DFT (PBEsol) run on ordered Ga0.5Al0.5N (space group P3m1) finished: θD^el = 728.0 K
DFT (PBE) run on ordered In0.5Ga0.5P (space group P3m1) finished: θD^el = 340.7 K